Calculated properties

rev-vdW-DF2 predicts that solid Zr2(C7H17N2O)2(OiPr)6 (C7H17N2O has SMILES CN(C)CC([O-])CN(C)C) (crystalline molecular solid, C2/c, 4 formula units per primitive unit cell, crystallographic disorder removed in the model) has an average Zr–O bond length of 2.114 Å, an average Zr–N bond length of 2.530 Å, a mean bridged Zr–Zr separation of 3.298 Å, a min. intermol. N-H dist. of 2.46 Å, a min. intermol. C-H dist. of 2.70 Å and an intermolecular d_min(H···H) of 2.21 Å.